Simulation summary

r²SCAN gives Ti4FeCo [Cmmm] a volume magnetization μ_0M of 0.17 T and a spin polarization of the density of states at the Fermi level of -17 %. r²SCAN+rVV10 predicts that Sr6ZnBi2 [#189] has a volume magnetization μ_0M of 0.018 T and a spin polarization of the density of states at the Fermi level of 76 %. r²SCAN gives Ni2Pd3Cu [#123] a volume magnetization μ_0M of 0.39 T and a spin polarization of the density of states at the Fermi level of -73 %. r²SCAN predicts that Fe4Pd5Au [P4/mmm] has a volume magnetization μ_0M of 1.17 T and a spin polarization of the density of states at the Fermi level of -63 %. r²SCAN gives LaB12H12 [#159] a volume magnetization μ_0M of 0.048 T. r²SCAN+U predicts that Na2TlUCl6 [#146] has a volume magnetization μ_0M of 0.12 T. r²SCAN+U+rVV10 predicts that MgInTiCl6 [#9] has a volume magnetization μ_0M of 0.048 T. r²SCAN predicts that Ni6Cu5Zn [#71] has a volume magnetization μ_0M of 0.15 T and a spin polarization of the density of states at the Fermi level of -50 %.